formula & symmetry & theory & result \\
\hline
hexagonal Sc3Zr3MnSb2 & P-62m & PET-OMat-S (machine-learned potential) & isotropic shear modulus μ (Hill approximation) 37.34 GPa; Young's modulus (Voigt–Reuss–Hill average) 97.52 GPa; second-order elastic constant C11 137.8 GPa; second-order elastic constant C12 63.86 GPa; second-order elastic constant C13 67.77 GPa; second-order elastic constant C33 93.53 GPa \\
tetragonal Sr4LiAg3Te4F4 & I-42m & PET-MAD-S 1.6 (machine-learned potential) & isotropic shear modulus μ (Hill approximation) 23.10 GPa; Young's modulus (Voigt–Reuss–Hill average) 59.94 GPa; highest phonon frequency at q = 0 for the cell used in the calculation 302.1 cm⁻¹; ΔH_mix relative to SrLiTeF (P4/nmm) and SrAgTeF (P4/nmm) 1.556 meV atom⁻¹; Poisson's ratio (Voigt–Reuss–Hill average) 0.298; polycrystalline longitudinal elastic wave velocity vl 3.717 km s⁻¹ \\
rhombohedral Co3Sn4 & R-3m & PET-OMat-S (machine-learned potential) & isotropic shear modulus μ (Hill approximation) 36.09 GPa; Young's modulus (Voigt–Reuss–Hill average) 96.15 GPa; second-order elastic constant C11 124.5 GPa; second-order elastic constant C12 65.38 GPa; second-order elastic constant C13 88.22 GPa; second-order elastic constant C33 135.9 GPa \\
tetragonal ZrTiGe2O8 & I-4 & HSE & isotropic shear modulus μ (Hill approximation) 79.59 GPa; Young's modulus (Voigt–Reuss–Hill average) 213.6 GPa; ΔH_mix relative to ZrGeO4 (I41/a) and TiGeO4 (I41/a) 18.82 meV atom⁻¹; Poisson's ratio (Voigt–Reuss–Hill average) 0.342; polycrystalline longitudinal elastic wave velocity vl 7.567 km s⁻¹; polycrystalline transverse sound velocity 3.712 km s⁻¹ \\
cubic TaMnCo2 & Fm-3m & MACE-MPA-0 (machine-learned potential) & isotropic shear modulus μ (Hill approximation) 60.80 GPa; Young's modulus (Voigt–Reuss–Hill average) 165.8 GPa; second-order elastic constant C11 229.1 GPa; second-order elastic constant C12 188.4 GPa; second-order elastic constant C44 121.3 GPa; Poisson's ratio (Voigt–Reuss–Hill average) 0.363 \\
tetragonal SrCuGa2Al & I-4m2 & MACE-MPA-0 (machine-learned potential) & isotropic shear modulus μ (Hill approximation) 30.88 GPa; Young's modulus (Voigt–Reuss–Hill average) 78.12 GPa; second-order elastic constant C11 99.98 GPa; second-order elastic constant C12 20.92 GPa; second-order elastic constant C13 42.44 GPa; second-order elastic constant C33 87.61 GPa \\
monoclinic K2Ir2Te3Se & Cm & MACE-MPA-0 (machine-learned potential) & isotropic shear modulus μ (Hill approximation) 23.39 GPa; Young's modulus (Voigt–Reuss–Hill average) 60.23 GPa; highest phonon frequency at q = 0 for the cell used in the calculation 179.5 cm⁻¹; ΔH_mix relative to KIrTe2 (R-3m) and KIrSe2 (R-3m) 13.06 meV atom⁻¹; Poisson's ratio (Voigt–Reuss–Hill average) 0.288; polycrystalline longitudinal elastic wave velocity vl 3.337 km s⁻¹ \\
Ga4Si2SeS & I-4 & PET-OMat-S (machine-learned potential) & isotropic shear modulus μ (Hill approximation) 36.40 GPa; Young's modulus (Voigt–Reuss–Hill average) 90.06 GPa; highest phonon frequency at q = 0 for the cell used in the calculation 396.8 cm⁻¹; ΔH_mix relative to Ga2SiS (I-42d) and Ga2SiSe (I-42d) 2.922 meV atom⁻¹; Poisson's ratio (Voigt–Reuss–Hill average) 0.237; polycrystalline longitudinal elastic wave velocity vl 5.138 km s⁻¹ \\
trigonal InSiS3 & P-31m & PET-OMAD-S+D3(BJ) (machine-learned potential) & isotropic shear modulus μ (Hill approximation) 22.92 GPa; Young's modulus (Voigt–Reuss–Hill average) 58.08 GPa; second-order elastic constant C11 127.6 GPa; second-order elastic constant C12 37.82 GPa; second-order elastic constant C13 14.73 GPa; second-order elastic constant C33 43.68 GPa \\
trigonal CsInBiH & P3m1 & PET-MAD-S 1.6 (machine-learned potential) & isotropic shear modulus μ (Hill approximation) 12.44 GPa; Young's modulus (Voigt–Reuss–Hill average) 31.20 GPa; second-order elastic constant C11 49.51 GPa; second-order elastic constant C12 14.34 GPa; second-order elastic constant C13 11.33 GPa; second-order elastic constant C33 26.42 GPa \\
Li2ZnSiSe2Te2 & C2 & r²SCAN & isotropic shear modulus μ (Hill approximation) 16.66 GPa; Young's modulus (Voigt–Reuss–Hill average) 43.38 GPa; Poisson's ratio (Voigt–Reuss–Hill average) 0.302; polycrystalline longitudinal elastic wave velocity vl 3.719 km s⁻¹; polycrystalline transverse sound velocity 1.980 km s⁻¹; Debye temperature from elastic wave velocities 224.0 K \\
HfZrTi2As2 & Cmcm & PET-OMAD-S (machine-learned potential) & isotropic shear modulus μ (Hill approximation) 60.45 GPa; Young's modulus (Voigt–Reuss–Hill average) 157.2 GPa; highest phonon frequency at q = 0 for the cell used in the calculation 332.3 cm⁻¹; ΔH_mix relative to ZrTiAs (I4/mmm) and HfTiAs (I4/mmm) 0.329 meV atom⁻¹; Poisson's ratio (Voigt–Reuss–Hill average) 0.300; polycrystalline longitudinal elastic wave velocity vl 5.028 km s⁻¹ \\